{"compound": "AlHf₄C₂", "space_group": "Cmcm", "method": "anisotropic Eliashberg theory in r²SCAN", "superconducting temperature by anisotropic Eliashberg theory in r2SCAN [K]": 0.1}